DFT results

| formula | symmetry | case | method | frequency below which heat is carried in 100 nm grains (50%) [cm-1] | frequency below which heat is carried in 100 nm grains (90%) [cm-1] |
|---|---|---|---|---|---|
| Mg$_{3}$Hf$_{2}$ZrN$_{6}$ | No. 12 | evaluated at temperature T = 600 K | r2SCAN meta-GGA | 106 | 420 |
| Ba5Se4S | Immm | at 600 K | r2SCAN+rVV10 | 55 | 94 |
| Ag$_{2}$NiPdO$_{4}$ | No. 10 | evaluated at temperature T = 300 K | r2SCAN+U | 128 | 242 |
| CaNiPt3O8 | R-3m | at 300 K | r2SCAN+U | 87 | 227 |
| Sr$_{2}$MnHfSe$_{5}$ | No. 36 | evaluated at temperature T = 600 K | r2SCAN+rVV10 | 38 | 113 |
| CdSnSbAs | No. 24 | evaluated at temperature T = 600 K | r2SCAN+rVV10 | 34 | 98 |
| KCeSiS4 | P21 | at 300 K | r2SCAN+rVV10 | 38 | 183 |
| perovskite PrRhO$_{3}$ | - | evaluated at temperature T = 300 K | r2SCAN meta-GGA | 88 | 227 |